Calculated properties

Task: estimate the rev-vdW-DF2 result for Al3B3N4As2 (No. 156) (-1% biaxial strain in the (0001) plane).
Answer: volume 11.1 A^3/atom